DFT results

PBEsol predicts that PbGeSTe (space group No. 8) has a ΔEf of -0.3 eV per atom. r²SCAN+rVV10 predicts that Pt2AgCu (space group No. 99) has a ΔEf of 0.0 eV per atom. rVV10 predicts that Nb2Se3Te (space group P-6m2) has a B0 of 41 GPa. PBEsol on HSE06 bands with spin–orbit coupling gives chalcopyrite AgAlSe2 a mean mobility of electrons over crystal directions at 300 K of 568.9 cm²/Vs, a mobility of electrons within the basal plane at T = 300 K of 554.1 cm²/Vs, an electron mobility parallel to c at 300 K of 598.6 cm²/Vs, a p-type carrier mobility at 300 K (orientational average) of 34.83 cm²/Vs, a basal-plane μp at 300 K of 29.68 cm²/Vs and a μh (∥ c, 300 K) of 45.14 cm²/Vs. r²SCAN+SOC gives ZrVC (space group No. 12) (on the lattice of ZrTiC) a mean density of states in a window of roughly ±0.2 eV centred on EF of 0.818 states/eV per atom. TM predicts that Sr8RuIr3 (space group Pm-3m) (-1% uniaxial strain along [111]) has a mean density of states in a window of roughly ±0.4 eV centred on EF of 0.759 states/eV per atom, a ΔE vs. the undeformed cell of 0.225 meV per atom and an axial stress under uniaxial loading (tensile positive) of -0.222 GPa. PBEsol predicts that Y2SH4 (space group No. 166) has an orientationally averaged effective hole mass (harmonic average) of 0.088 m_0, a Hill-averaged shear modulus GH of 66.22 GPa, a Young's modulus (Voigt–Reuss–Hill average) of 160.9 GPa, an elastic stiffness coefficient c11 of 208.6 GPa and an elastic stiffness coefficient c12 of 53.17 GPa. r²SCAN predicts that GaAlS3 (space group No. 9) (+1% uniaxial strain along [001]) has a ΔE vs. the undeformed cell of 0.576 meV per atom and an axial stress under uniaxial loading (tensile positive) of 0.853 GPa. PBEsol predicts that BaTiNb2O8 (space group P-3m1) (-3% uniaxial strain along [11-20]) has a calculated band gap of 2.9 eV. HSE06 predicts that GdSnN (space group No. 129) has a ΔEf of -0.6 eV per atom. PBEsol gives Hf2N2Te (space group No. 71) a B0 of 123 GPa. AM05 predicts that Bi2VSbO8 (space group No. 82) (at 20 GPa) has a cell volume per atom of 12 Å³ per atom. PBEsol predicts that ordered In0.5Ga0.5P0.75Sb0.25 (space group No. 35) has a cell volume per atom of 25 Å³ per atom. AM05 predicts that CdHg6Se7 (space group No. 160) (remark: doubtful: it includes the strain energy of another functional's geometry) has a ΔEf of -0.3 eV per atom. r²SCAN gives KSe8 (space group No. 139) a crystal density of 3.500 g/cm3, an average nearest-neighbor distance ⟨dNN⟩ of 2.326 Å, a unit-cell parameter a of 7.595 Å, a c-axis lattice parameter of 11.03 Å and a Se-site bond distance averaged over the first neighbor shell of 2.192 Å. r²SCAN predicts that half-Heusler HfPtPb has a crystal density of 14.52 g/cm3, an average nearest-neighbor distance ⟨dNN⟩ of 2.783 Å, a unit-cell parameter a of 6.428 Å and a Pt-site bond length averaged over the 8 nearest neighbours of 2.783 Å.